Computed values

AgNiSe4 (P2/c, monoclinic) was studied in r²SCAN, where its total magnetic moment per atom equals 0.00 μ_B/atom.

Cr2FeRh9 (P4/mmm, tetragonal) was studied in r²SCAN, where its total magnetic moment per atom equals 0.01 μ_B/atom.

PuBrCl3 (Cmcm) was studied in r2SCAN+rVV10, where its total magnetic moment per atom equals 0.80 μ_B/atom.

Within r²SCAN, Ra2GdOsO6 (Fm-3m, cubic) is found to have a total magnetic moment per atom of 0.00 μ_B/atom.